DFT results

- RbBr6Cl in P1: HSE06 calculated band gap 3.0 eV
- RbNaInBr3 in P21/m, no. 11: r²SCAN+rVV10 calculated band gap 3.2 eV